monoclinic Zr10FeSb5 (C2), hafnium dopant on a zirconium site (6-fold site), substitution level 1/20 | PBEsol | average DOS within approximately ±0.4 eV of the Fermi level 0.847 states/eV per atom | DOS spin polarization near E_F 0.15 % | total spin moment m_s of the cell 2.944 μB | maximum local spin moment 1.649 μB
rhombohedral BaCu2Si (R-3m), neutral silicon vacancy, 32-atom host supercell | r2SCAN | average DOS within approximately ±0.4 eV of the Fermi level 0.450 states/eV per atom
hexagonal Nb2Mn3Pt (P63/mmc), palladium dopant on a platinum site, substitution level 1/6 | HISS (remark: doubtful: it relaxed to a cell whose proportions differ from the given one's by over 8%) | average DOS within approximately ±0.4 eV of the Fermi level 0.488 states/eV per atom
monoclinic Au6AgIn3 (P21/m) | PBEsol | average DOS within approximately ±0.4 eV of the Fermi level 0.300 states/eV per atom
rock-salt ScSe (Fm-3m) | r2SCAN+rVV10 | average DOS within approximately ±0.4 eV of the Fermi level 0.628 states/eV per atom
Ta10Ga6N (P-31m), Cd substituting for Ga, 1 in 12 | r2SCAN+SOC (remark: doubtful: the average over energy may be far from the value at the Fermi level itself, and can even change the other way) | average DOS within approximately ±0.4 eV of the Fermi level 0.404 states/eV per atom
tetragonal Fe5Co (P4/mmm) | r2SCAN | average DOS within approximately ±0.4 eV of the Fermi level 0.500 states/eV per atom | DOS spin polarization near E_F -30.64 % | maximum local spin moment 2.836 μB
tetragonal Sc2Ir5B2Si (P4/mbm) | r2SCAN | average DOS within approximately ±0.4 eV of the Fermi level 0.231 states/eV per atom
orthorhombic Mg5AgZn2 (Fmmm), aluminum dopant on a zinc site, substitution level 1/8 | AM05 | average DOS within approximately ±0.4 eV of the Fermi level 0.330 states/eV per atom
cubic Sc4Ge3 (I-43d), tin dopant on a germanium site, x_Sn = 8.33% | PBEsol | average DOS within approximately ±0.4 eV of the Fermi level 0.530 states/eV per atom
monoclinic Sc2Pd5Au5 (C2/m), neutral palladium vacancy (next to 5 Au, 4 Pd and 3 Sc), 36-atom host supercell | r2SCAN+SOC | average DOS within approximately ±0.4 eV of the Fermi level 0.313 states/eV per atom
orthorhombic Au3SnSb2 (Fmmm) | AM05 | average DOS within approximately ±0.4 eV of the Fermi level 0.420 states/eV per atom
δ3-MoN, manganese dopant on a molybdenum site (site 1 of 2), substitution level 1/16 | PBEsol | average DOS within approximately ±0.4 eV of the Fermi level 0.425 states/eV per atom
hexagonal WAl5 (P6322), copper dopant on a tungsten site, substitution level 1/6 | PBEsol | average DOS within approximately ±0.4 eV of the Fermi level 0.290 states/eV per atom
A15 Mo3Pt, tin dopant on a platinum site, substitution level 1/8 | PBEsol | average DOS within approximately ±0.4 eV of the Fermi level 0.915 states/eV per atom
hexagonal Au2Sb (P63/mmc) | rMS-RPBEl | average DOS within approximately ±0.4 eV of the Fermi level 0.374 states/eV per atom
tetragonal HfPd12In3 (P4/mmm) | r2SCAN+SOC | average DOS within approximately ±0.4 eV of the Fermi level 0.594 states/eV per atom
orthorhombic Hf2Ti2Al3 (Cmmm), zirconium dopant on a hafnium site, substitution level 1/8 | GAM | average DOS within approximately ±0.4 eV of the Fermi level 0.600 states/eV per atom
CsAgCl3 (I4/mmm), neutral Ag-on-Cl antisite (5-fold site), 40-atom cell | PBEsol | average DOS within approximately ±0.4 eV of the Fermi level 0.235 states/eV per atom
orthorhombic PtZn3 (Pmmn), gold dopant on a platinum site, substitution level 1/8 | r2SCAN+rVV10 | average DOS within approximately ±0.4 eV of the Fermi level 0.257 states/eV per atom
tetragonal Ti2In (I4/mmm), zirconium dopant on a titanium site, substitution level 1/18 | LDA | average DOS within approximately ±0.4 eV of the Fermi level 1.030 states/eV per atom
Y3Cu (P4/mmm), Au substituting for Cu, 25% Au | LDA | average DOS within approximately ±0.4 eV of the Fermi level 1.382 states/eV per atom
hexagonal TiTe2 (P63mc) | HSE06+D3(BJ) (remark: doubtful) | average DOS within approximately ±0.4 eV of the Fermi level 0.265 states/eV per atom
cubic NiSi2 (Fm-3m), rhenium dopant on a nickel site, substitution level 1/8 | r2SCAN | average DOS within approximately ±0.4 eV of the Fermi level 0.241 states/eV per atom